Simulation summary

monoclinic YRh2NiB (P2/m)
functional: DFT-PBEsol
average DOS within approximately ±0.4 eV of the Fermi level: 0.152 states/eV per atom

Ti2Mo3 (R-3m), (11-20) surface, 13.2 Å film
functional: r2SCAN+SOC
average DOS within approximately ±0.2 eV of the Fermi level: 0.978 states/eV per atom